Simulation summary

CH3CH(CH2)CH3 adsorbed on Al/Sc-terminated Al3Sc(111) / rev-vdW-DF2 / nearest-neighbour C_ads–Al_surf distance: 2.19 Å / nearest-neighbour C_ads–Sc_surf distance: 2.56 Å / nearest-neighbour H_ads–Sc_surf distance: 2.05 Å / longest C-C bond length in the adsorbate: 1.54 Å / C–H bond length in the adsorbate: 1.14 Å
the aqueous equilibrium [Al(C3H3O4)(H2O)4]²⁺ ⇌ [Al(C3H2O4)(H2O)4]⁺ + H⁺, ligand, in any protonation state: malonate / DLPNO-CCSD(T)/CBS//B3LYP-D4 plus ωB97M-V/SMD solvation with no outer waters and a literature proton hydration energy (remark: the same calculation in ωB97M-V/SMD missed its lab check; the method's mean absolute error on like measurements is 4.4 log units) / negative base-10 logarithm of the acid dissociation constant at 25 °C: -5.4
N dangling bond (backed by three Ga) near the interface of SiO2 on the polar faces of GaN, 0.8 Å into the GaN from interface 2, the N face, (000-1), of GaN against SiO2, total charge 0, reaction: N• + H2 → N-H + H / LC-ωPBE (remark: one path at one site in one model; a higher saddle may be missing; not checked against measurements) / E_a,fwd: 0.67 eV / barrier height for the reverse reaction: 1.23 eV
gas-phase reaction SiH2(CH3)2 → SiH2CH3 + CH3 / a collision-limit estimate on PBE0-D3(BJ) with Lindemann falloff (remark: not checked against measurements) / upper-limit log10 k (k in s⁻¹) at 300 °C with 100 Pa of N2 as bath gas: -14.4
an adlayer of cod on Si-terminated PtSi(011) (axes b < a < c), 1.58 nm² cell, cod: 1,5-cyclooctadiene / optB88-vdW//rev-vdW-DF2 (remark: not checked against measurements; the surface itself rearranges; a forced packing, past saturation) / integral adsorption energy per adsorbate at 4.4 nm⁻² (negative if bound): 0.04 eV
CsCl-type ruthenium monosilicide in Pm-3m / r2SCAN with spin–orbit coupling (remark: not checked against measurements) / electron-phonon interaction constant lambda: 0.149 / transport lambda from the Eliashberg transport spectral function, 2∫α²_trF(ω)/ω dω: 0.148 / logarithmically averaged phonon energy ħω_log: 19.6 meV
one Hf atom on defect-free freestanding single-layer 1H-MoS2 / r2SCAN+rVV10 (remark: this method missed its lab check; a lower state that displaces an atom of the sheet isn't counted) / binding strength at the deepest site, measured from the isolated atom (positive if bound): 2.94 eV / energy at the most stable site relative to bulk Hf: 3.75 eV
gas-phase reaction SeH(NEt2) → Se + HNEt2 / transition-state theory on CCSD(T)//PBE0-D3(BJ) (remark: not checked against measurements; the products need a change of spin) / common logarithm of the unimolecular rate coefficient in the high-pressure limit (s⁻¹), 200 °C: -1.6 / common logarithm of the unimolecular rate coefficient in the high-pressure limit (s⁻¹), 300 °C: 1.1 / common logarithm of the unimolecular rate coefficient in the high-pressure limit (s⁻¹), 400 °C: 2.9
Pca2_1 HfO2:(La,Al) with 6.25% La and 6.25% Al on the cation sublattice and 3.12% charge-compensating V_O on the O sublattice, stress-free, one SQS (Hf28La2Al2O62), homogeneous switching, polar layers become spacers and spacers become polar / r2SCAN+rVV10 (remark: the polar phase is strongly distorted; includes an atom's hop to another site) / mean anion displacement between the two polarization states, relative to the cations: 0.470 Å / path-averaged Z* per anion: -1.96 e
(100) silicon with a 2×1 dimer reconstruction and every dimer atom singly Br-terminated, etch step (*Si)2(*SiBr)SiBr + H2O(g) → (*Si)2SiBr(OH) + *SiHBr (H2O breaking the Si-Si dimer bond), 1.18 nm² supercell / r2SCAN+rVV10 / zero-point contribution to the activation barrier measured from the adsorbed reactant: -0.07 eV / zero-point energy correction to the TS energy with respect to the isolated reactants: -0.06 eV / zero-point energy correction to the adsorption energy prior to reaction: 0.02 eV / vibrational zero-point correction to the product energy with respect to the infinitely separated reactants: 0.02 eV
reaction W((CH3)3CN)2(N(CH3)2)2* → W(CH3C(CH2)(CH3)N)((CH3)3CN)(N(CH3)2)2* + H* on W(110) / r2SCAN+rVV10//rev-vdW-DF2 (remark: this method puts whole depositions too far uphill) / surface reaction energy ΔE, each adsorbate in its own cell: -0.81 eV
one K atom on free-standing pristine monolayer GaS / r2SCAN+rVV10 (remark: not checked against measurements) / activation energy for penetration of the sheet from the site where it lands: 4.12 eV
β-silicon nitride, O_i, q = -2, defect density 1×10²⁰ cm⁻³, without phonon-carrier scattering, orientational average / r2SCAN + T-matrix and Boltzmann transport (remark: this method missed its lab check on dopants that give free carriers; the defect's scattering is probably a little low; this method makes the pure crystal's conductivity far too high) / lattice thermal conductivity κ_L at 300 K for a boundary mean free path of 20 nm: 17.9 W m⁻¹ K⁻¹ / lattice thermal conductivity κ_L at 300 K for a boundary mean free path of 100 nm: 36.4 W m⁻¹ K⁻¹ / lattice thermal conductivity κ_L at 300 K for a boundary mean free path of 1000 nm: 71.0 W m⁻¹ K⁻¹
dried amorphous SiO2, with strained, exposed Si and 1.4 free OH per nm², reaction GeCl4 → GeCl3* + Cl*, 1.45 nm² cell / r2SCAN+rVV10 (remark: not checked against measurements; one patch of a glass that a learned potential made; the slab has a lower form) / ΔE, separated reactants → adsorbed products: -1.00 eV
amorphous phase of In-Ga-Zn-O with 1:1:4 cation stoichiometry, Zn atom (bonded to 4 O; 3.33 Å from the defect) at an O vacancy (charge 0; the missing O was bonded to 1 In, 1 Ga and 1 Zn; nearest metals In at 1.1 Å, Zn at 1.8 Å, Ga at 2.9 Å, Zn at 3.1 Å and Zn at 3.3 Å) / HSE06 on r2SCAN geometries (remark: such values missed their lab check; a learned potential made the glass) / electric quadrupole interaction constant C_Q(⁶⁷Zn): -14.9 MHz
SiH(NMe2)3 adsorbed on AlN(0001), with NH2 on three in four of the top Al atoms and NH3 on the rest, coverage 1.00 per nm², intact / r2SCAN+rVV10 (remark: the slab has an unscreened polarization field) / smallest interatomic distance between non-bonded adsorbate H and surface H atoms: 2.16 Å / largest Δd(Si-H) on adsorption: -0.010 Å